We ran rev-vdW-DF2 on CdTeSe2 (C2/m) and found that its D(E) averaged from about 0.2 eV below to about 0.2 eV above E_F is 0.156 states/eV per atom, its isotropic shear modulus μ (Hill approximation) is 18.81 GPa, its modulus of elasticity (Hill average) is 49.89 GPa, its Hill-averaged Poisson ratio is 0.326, its polycrystalline P-wave velocity is 3.414 km/s and its aggregate shear-wave velocity V_S is 1.735 km/s.